C$_{14}$H$_{24}$N$_2$NiO$_{15}$P$_4$ in C2/c, no. 15, +2% biaxial strain in the (001) plane by rVV10 -> magnetic moment 0.03 μ_B/atom